PBEsol gives SnCoNa2I6 (R3, no. 146) a volume of 34.0 Å³/atom. PBEsol+D3 gives BaHN (I4mm) a volume of 16.6 Å³/atom.